Simulation summary

Ti2AlN MAX phase, Cr atom occupying a Ti lattice site, on 1 of 16 sublattice sites by PET-OMat-S (machine-learned potential) -> substitution energy 1.66 eV
monoclinic LuBiO3 in Cc, no. 9, Sb atom occupying a Bi lattice site (3-fold site), on 1 of 8 sublattice sites by DFT-PBEsol -> substitution energy -0.19 eV
monoclinic Ta2PdS6 in C2/m, no. 12, Zr atom occupying a Ta lattice site, on 1 of 6 sublattice sites by r2SCAN+D3(BJ) -> substitution energy -0.90 eV
Zn2SSe in Pmc21, Al substituting for Zn (site 3 of 4), 1 in 16 by DFT-HSE06 (remark: doubtful: it includes the strain energy of another functional's geometry) -> substitution energy 1.41 eV
orthorhombic Ti3TaMo8 in Immm, no. 71, W atom occupying a Mo lattice site (next to 4 Mo, 1 Ta and 3 Ti), on 1 of 24 sublattice sites by optB88-vdW (remark: doubtful: it includes the strain energy of another functional's geometry) -> substitution energy 0.12 eV
hexagonal ScTe (scandium monotelluride) in P63/mmc, no. 194, N atom occupying a Te lattice site (site 2 of 2), on 1 of 16 sublattice sites by PET-OMAD-S (machine-learned potential) -> substitution energy 0.82 eV
cubic IrRhCuSi in F-43m, no. 216, Pd atom occupying a Cu lattice site, on 1 of 8 sublattice sites by DFT-HSE06 -> substitution energy 1.24 eV
InAlAsSb in R3m, Ge substituting for Al, 1 in 7 by TPSS (remark: doubtful: it includes the strain energy of another functional's geometry) -> substitution energy 1.21 eV
monoclinic Y4GaAsS2 in P2/m, no. 10, O atom occupying a S lattice site (site 2 of 2), on 1 of 8 sublattice sites by r2SCAN+D3(BJ)-ATM -> substitution energy -0.06 eV
tetragonal Cu2AlBS4 in I-4, no. 82, Zn atom occupying an Al lattice site, on 1 of 4 sublattice sites by DFT-r2SCAN -> substitution energy 1.38 eV
hexagonal CaGa2As2 in P63/mmc, no. 194, In atom occupying a Ga lattice site, on 1 of 28 sublattice sites by DFT-HSE06 -> substitution energy 0.20 eV
tetragonal Sr2SnO4 (distrontium stannate) in P42/ncm, no. 138, Hf atom occupying a Sn lattice site, on 1 of 4 sublattice sites by AM05 (remark: doubtful: it includes the strain energy of another functional's geometry) -> substitution energy -5.49 eV
tetragonal SrTiO3 in I4/mcm, Se substituting for Ti, 1 in 8 by DFT-PBEsol -> substitution energy 8.39 eV
ScRhAu2 in P4/mmm, Hf substituting for Sc, 1 in 8 by DFT (LDA) (remark: doubtful: it includes the strain energy of another functional's geometry) -> substitution energy 0.63 eV
rhombohedral LaIrAl2 in R3m, no. 160, In atom occupying an Al lattice site (site 2 of 2), on 1 of 16 sublattice sites by MACE-MPA-0 (machine-learned potential) -> substitution energy 0.48 eV
Ni3Ti-type TiPt3, Au atom occupying a Pt lattice site (site 1 of 2), on 1 of 24 sublattice sites by GAM (remark: doubtful: it includes the strain energy of another functional's geometry) -> substitution energy 1.09 eV
Cr3Si-type Nb3Pt, Pb atom occupying a Nb lattice site, on 1 of 24 sublattice sites by MS-PBEl (remark: doubtful: it includes the strain energy of another functional's geometry) -> substitution energy 1.30 eV
Nb2Mn3Rh in P63/mmc, Ru substituting for Rh, 1 in 6 by r2SCAN+SOC -> substitution energy 0.35 eV
monoclinic In6Ga2As5Sb3 in Cm, no. 8, P atom occupying a Sb lattice site (site 2 of 3), on 1 of 6 sublattice sites by PET-OMAD-S+D3(BJ) (machine-learned potential) -> substitution energy -0.18 eV
zinc blende indium monophosphide, Sc atom occupying an In lattice site, on 1 of 16 sublattice sites by MS1 -> substitution energy -1.57 eV
tetragonal PdAgZn2 in P4/mmm, no. 123, Cu atom occupying a Pd lattice site, on 1 of 8 sublattice sites by SevenNet-l3i5 (machine-learned potential) -> substitution energy 1.02 eV
trigonal Sr3Ga3Si2SbO14 in P321, no. 150, Pb atom occupying a Ga lattice site, on 1 of 6 sublattice sites by r2SCAN+rVV10 -> substitution energy 4.45 eV
tetragonal In2AsSb in P4/nmm, no. 129, N atom occupying an As lattice site, on 1 of 8 sublattice sites by DFT-r2SCAN -> substitution energy 1.99 eV
tetragonal Be2Zn3SSe4 in I-4m2, no. 119, P atom occupying a S lattice site, on 1 of 5 sublattice sites by DFT-PBEsol -> substitution energy 2.51 eV